First-principles data

(0001) face of alpha-quartz SiO2 bearing 9.7 geminal silanols per square nanometer, etch step (*O)2SiF2 + COF2(g) → (*O)SiF3 + *OCOF (COF2 breaking the Si-O back bond), computational cell spanning 1.44 nm² in the surface plane by rev-vdW-DF2//r2SCAN+rVV10 (remark: not checked against measurements) → E_ads = E(surface + reactant) − E(surface) − E(reactant) -0.35 eV, reaction energy from separated reactants to product 0.79 eV
H-terminated Si(100)-(2×1), one H per dimer atom, etch step (*Si)2(*SiH)SiF + H2O(g) → (*Si)2SiF(OH) + *SiH2 (H2O breaking the Si-Si dimer bond), simulation cell with a 1.18 nm² cross-section parallel to the surface by ωB97M-V//r2SCAN+rVV10 with a CCSD(T) cluster correction (remark: not checked against measurements) → E_ads of the reactant prior to reaction (more negative = stronger binding) -0.28 eV, reaction energy from the separated reactants to the product -1.17 eV